Computed values

TlBa2SbO6 [R-3] by DD-r2SCANH with spin-orbit coupling => minimum direct energy gap less the fundamental gap with the dielectric-dependent hybrid DD-r²SCANH 0.00 eV
ordered Na0.5Li0.5CuS [Pmc21] by DD-r2SCANH with spin-orbit coupling => minimum direct energy gap less the fundamental gap with the dielectric-dependent hybrid DD-r²SCANH 0.17 eV
Te3S9 [R3] by DD-r2SCANH with spin-orbit coupling => minimum direct energy gap less the fundamental gap with the dielectric-dependent hybrid DD-r²SCANH 0.31 eV
sodium pyrosulfate [C2] by DD-r2SCANH => minimum direct energy gap less the fundamental gap with the dielectric-dependent hybrid DD-r²SCANH 0.21 eV
kuksite (Pb3Zn3(TeO6)(PO4)2) by DD-r2SCANH with spin-orbit coupling => minimum direct energy gap less the fundamental gap with the dielectric-dependent hybrid DD-r²SCANH 0.26 eV
ordered Cs0.5Rb0.5Cl [P4/mmm] by DD-r2SCANH with spin-orbit coupling => minimum direct energy gap less the fundamental gap with the dielectric-dependent hybrid DD-r²SCANH 0.00 eV
Li4Pt5O12 [P2/m] by DD-r2SCANH with spin-orbit coupling => minimum direct energy gap less the fundamental gap with the dielectric-dependent hybrid DD-r²SCANH 0.14 eV
ordered In0.5Ga0.5Te [C2/m] by DD-r2SCANH with spin-orbit coupling => minimum direct energy gap less the fundamental gap with the dielectric-dependent hybrid DD-r²SCANH 0.09 eV
delafossite copper scandium oxide [R-3m] by DD-r2SCANH with spin-orbit coupling => minimum direct energy gap less the fundamental gap with the dielectric-dependent hybrid DD-r²SCANH 0.04 eV
Be3P4O13 [P41212] by DD-r2SCANH => minimum direct energy gap less the fundamental gap with the dielectric-dependent hybrid DD-r²SCANH 0.00 eV
Na2CuAlAs2 [Ibam] by DD-r2SCANH with spin-orbit coupling => minimum direct energy gap less the fundamental gap with the dielectric-dependent hybrid DD-r²SCANH 0.00 eV
Cs2PbTa2O7 [Fmm2] by DD-r2SCANH with spin-orbit coupling => minimum direct energy gap less the fundamental gap with the dielectric-dependent hybrid DD-r²SCANH 0.63 eV
thorium oxyfluoride [P-3c1] by DD-r2SCANH with spin-orbit coupling => minimum direct energy gap less the fundamental gap with the dielectric-dependent hybrid DD-r²SCANH 0.00 eV
cesium tetrachloromercurate [I4/mmm] by DD-r2SCANH with spin-orbit coupling => minimum direct energy gap less the fundamental gap with the dielectric-dependent hybrid DD-r²SCANH 1.39 eV
La2Ti2SiO9 [C2/m] by DD-r2SCANH with spin-orbit coupling => minimum direct energy gap less the fundamental gap with the dielectric-dependent hybrid DD-r²SCANH 0.02 eV
AcNbO4 [I41/a] by DD-r2SCANH with spin-orbit coupling => minimum direct energy gap less the fundamental gap with the dielectric-dependent hybrid DD-r²SCANH 0.07 eV
RbReO4 [I41/a] by DD-r2SCANH with spin-orbit coupling => minimum direct energy gap less the fundamental gap with the dielectric-dependent hybrid DD-r²SCANH 0.00 eV
Cs3TlMo2O8 [P-3m1] by DD-r2SCANH with spin-orbit coupling => minimum direct energy gap less the fundamental gap with the dielectric-dependent hybrid DD-r²SCANH 0.00 eV
Ba2Ca2As2O [I4/mmm] by DD-r2SCANH with spin-orbit coupling => minimum direct energy gap less the fundamental gap with the dielectric-dependent hybrid DD-r²SCANH 0.00 eV
potassium lanthanum fluoride [P4/mmm] by DD-r2SCANH with spin-orbit coupling => minimum direct energy gap less the fundamental gap with the dielectric-dependent hybrid DD-r²SCANH 0.24 eV
double perovskite Sr2AlTaO6 [Fm-3m] by DD-r2SCANH with spin-orbit coupling => minimum direct energy gap less the fundamental gap with the dielectric-dependent hybrid DD-r²SCANH 0.00 eV
lead fluoroiodide [Pnma] by DD-r2SCANH with spin-orbit coupling => minimum direct energy gap less the fundamental gap with the dielectric-dependent hybrid DD-r²SCANH 0.19 eV
cadmium disulfate [P21/c] by DD-r2SCANH with spin-orbit coupling => minimum direct energy gap less the fundamental gap with the dielectric-dependent hybrid DD-r²SCANH 0.02 eV
Rb3AuSn2O3 [P-3m1] by DD-r2SCANH with spin-orbit coupling => minimum direct energy gap less the fundamental gap with the dielectric-dependent hybrid DD-r²SCANH 0.09 eV
Cs2Ag2BeP2 [C2/m] by DD-r2SCANH with spin-orbit coupling => minimum direct energy gap less the fundamental gap with the dielectric-dependent hybrid DD-r²SCANH 0.14 eV
ordered Cs0.5Na0.5AsO3 [P1] by DD-r2SCANH with spin-orbit coupling => minimum direct energy gap less the fundamental gap with the dielectric-dependent hybrid DD-r²SCANH 0.15 eV
sinoite (disilicon dinitride oxide) by DD-r2SCANH => minimum direct energy gap less the fundamental gap with the dielectric-dependent hybrid DD-r²SCANH 0.00 eV
LiAsSe2 [Pnma] by DD-r2SCANH with spin-orbit coupling => minimum direct energy gap less the fundamental gap with the dielectric-dependent hybrid DD-r²SCANH 0.23 eV
cubic spinel AgIn5S8 [F-43m] by DD-r2SCANH with spin-orbit coupling => minimum direct energy gap less the fundamental gap with the dielectric-dependent hybrid DD-r²SCANH 0.05 eV
KLiSiF6 [P63mc] by DD-r2SCANH => minimum direct energy gap less the fundamental gap with the dielectric-dependent hybrid DD-r²SCANH 0.00 eV
Te2SO7 [Pmn21] by DD-r2SCANH with spin-orbit coupling => minimum direct energy gap less the fundamental gap with the dielectric-dependent hybrid DD-r²SCANH 0.04 eV
NaMgPO4·H2O [Pmn21] by DD-r2SCANH => minimum direct energy gap less the fundamental gap with the dielectric-dependent hybrid DD-r²SCANH 0.02 eV